We ran r²SCAN on FeLaSi3 (I4mm) and found that its heat of formation is -0.47 eV per atom.
When Al4Fe2Mn (R-3m) is calculated with RPA@PBEsol (remark: not the ground state; doubtful: it includes the strain energy of another functional's geometry), the heat of formation is -0.23 eV per atom.
We ran PET-OMat-S (machine-learned potential) on SnZn4Au5 (P4/mmm) and found that its heat of formation is -0.18 eV per atom.
We ran r²SCAN on InGa2As2Sb (P3m1) and found that its heat of formation is -0.29 eV per atom.
We ran HSE06 on Pb3CdS3Se (Pmmm) (remark: doubtful: it includes the strain energy of another functional's geometry) and found that its heat of formation is -0.54 eV per atom.
When HgCd3Se2Te2 (Amm2) is calculated with r²SCAN, the heat of formation is -0.53 eV per atom.
When Tl2S (thallium(I) sulfide) (C2/m) is calculated with r²SCAN, the heat of formation is -0.39 eV per atom. As measured, Tl2S (anti-CdI2 type) has a formation enthalpy of -97 kJ/mol.
When Al3Se2S (C2/m) (atomic ordering with C2/m symmetry) is calculated with GGA-PBEsol, the heat of formation is -0.48 eV per atom.
When Hf5PbSe8 (C2/m) is calculated with rMS-RPBEl (remark: doubtful: it includes the strain energy of another functional's geometry), the heat of formation is -0.94 eV per atom.
When SrCaS2O8 (R-3) is calculated with r²SCAN, the heat of formation is -2.41 eV per atom.
We ran PET-OMat-S (machine-learned potential) on Ga3Co4W (P4/mmm) and found that its heat of formation is -0.20 eV per atom.
When AlCuPtSc (F-43m) is calculated with r2SCAN+D3(BJ)-ATM, the heat of formation is -0.87 eV per atom.
When Al8Cu3Co (C222) is calculated with MACE-MPA-0 (machine-learned potential), the heat of formation is -0.24 eV per atom.
When Li4Au5 (I4/mmm) is calculated with PET-OMat-S (machine-learned potential), the heat of formation is -0.44 eV per atom.
When CuGeS3 (P21/m) is calculated with MS0 (remark: doubtful: it includes the strain energy of another functional's geometry), the heat of formation is -0.22 eV per atom.
When PtPd2Y3Li3Si3 (Imm2) is calculated with GAM, the heat of formation is -0.46 eV per atom.
When Na4HClBr2 (P2/m) is calculated with PET-OMAD-S (machine-learned potential), the heat of formation is -1.30 eV per atom.
When Ir2Si (P-62m) is calculated with r²SCAN, the heat of formation is -0.35 eV per atom.
When MnCo3Fe4B4 (Amm2) is calculated with PET-OMat-S (machine-learned potential), the heat of formation is -0.30 eV per atom.
We ran r²SCAN on CsCl-type indium monotelluride and found that its heat of formation is -0.10 eV per atom. Experimentally, InTe (I4/mcm) has a formation enthalpy of -17.2 kcal/mol (298 K).
We ran PET-OMAD-S (machine-learned potential) on 1T-palladium diselenide (remark: doubtful: it includes the strain energy of another functional's geometry) and found that its heat of formation is -0.32 eV per atom.
When BiSr2TlO5 (Immm) is calculated with r²SCAN, the heat of formation is -1.93 eV per atom.
We ran r2SCAN+rVV10 on Pd2WSe6 (C2/m) and found that its heat of formation is -0.25 eV per atom.
We ran SevenNet-0 (machine-learned potential) on Cr4GaTe4Se4 (F-43m) and found that its heat of formation is -0.45 eV per atom.
We ran GGA-PBEsol on AuScSr2O6 (Fm-3m) and found that its heat of formation is -2.20 eV per atom.
We ran SCAN+rVV10 on Sn3Ge4S3Se4 (R3m) (remark: doubtful: it includes the strain energy of another functional's geometry) and found that its heat of formation is -0.27 eV per atom.
We ran r2SCAN+SOC on NbSi7C3Ge5 (R3m) (remark: doubtful: it includes the strain energy of another functional's geometry) and found that its heat of formation is 0.31 eV per atom.
We ran r²SCAN on Bi2Ga7 (P-31m) and found that its heat of formation is 0.25 eV per atom.
When Ti4GeC2Se (P-6m2) is calculated with GGA-PBEsol, the heat of formation is -1.02 eV per atom.
When InAl2GaAs2Bi2 (Cm) is calculated with LDA (remark: doubtful: it includes the strain energy of another functional's geometry), the heat of formation is -0.09 eV per atom.
We ran RPA@r2SCAN on TiCu3 (Fm-3m) and found that its heat of formation is -0.05 eV per atom.
When Sc2AsSbO8 (Cmmm) is calculated with SevenNet-0 (machine-learned potential), the heat of formation is -2.26 eV per atom.